First-principles data

Task: estimate the r²SCAN result for Nb3V3Fe2 (space group Fmmm, #69) (remark: doubtful: it includes the strain energy of another functional's geometry).
Answer: alloy formation enthalpy from the P4/mmm parent compounds Nb3Fe and V3Fe 157.4 meV/atom